{"compound": "SnSi7", "space_group": "P3m1", "method": "GGA-PBEsol", "lattice parameter a [angstrom]": 3.914, "cell length c [angstrom]": 13.01}
{"compound": "zinc-blende gallium(III) antimonide", "space_group": "F-43m", "method": "GGA-PBE", "remark": "doubtful", "c11 [GPa]": 68.17, "c12 [GPa]": 34.22, "experiment": "C11 90.89 GPa (zinc blende), C12 40.26 GPa (zincblende, 298 K)"}
{"compound": "In2GaAl2P5", "space_group": "R3m", "system": "(11-20) surface, 8.0 Å film", "method": "SevenNet-0 (machine-learned potential)", "surface energy [J m-2]": 0.61}
{"compound": "Al2Ga2NP3", "space_group": "Cm", "method": "GGA-PBE", "lattice parameter a [angstrom]": 10.38, "cell length b [angstrom]": 7.433, "cell length c [angstrom]": 7.435, "calculated density [g/cm³]": 3.478, "mean nearest-neighbour (NN) spacing [angstrom]": 2.128, "lattice angle β of the conventional cell [deg]": 90.13}
{"compound": "Mo (molybdenum)", "system": "slab cut parallel to the (001) plane, around 8 Å in thickness", "method": "MS2", "electron work function [eV]": 3.98}
{"compound": "GaIn2Se3", "space_group": "Cm", "method": "PBE+D3(BJ)", "lattice parameter a [angstrom]": 20.15, "cell length b [angstrom]": 3.949, "cell length c [angstrom]": 9.351, "calculated density [g/cm³]": 5.340, "mean nearest-neighbour (NN) spacing [angstrom]": 2.571, "lattice angle β of the conventional cell [deg]": 116.3}
{"compound": "Ga3InCu4O8", "space_group": "P2/m", "system": "Sn_Ga center (site 1 of 3), sublattice concentration 1/6", "method": "GGA-PBEsol", "substitution energy E_sub [eV]": 1.84}
{"compound": "Cs2FI", "space_group": "P4/mbm", "method": "BLYP", "average volume per atom [Å³ per atom]": 43.0}
{"compound": "TiHfSi2", "space_group": "Pmn21", "system": "(100) face, 7.4 Å slab", "method": "MACE-MPA-0 (machine-learned potential)", "surface energy [J m-2]": 1.88}
{"compound": "GaAl6P7", "space_group": "Cm", "method": "GGA-PBEsol", "theoretical largest gap near E_F [eV]": 1.453, "theoretical occupied-unoccupied gap [eV]": 1.453}
{"compound": "GeC", "space_group": "P63/mmc", "system": "sheet, 3 layers", "method": "rev-vdW-DF2", "conduction band minimum below the vacuum level [eV]": 4.33}
{"compound": "FeN (iron mononitride)", "system": "slab cut parallel to the (110) plane, ~9 Å thick, outermost Fe replaced by Ni", "method": "revPBE", "electron work function [eV]": 4.74}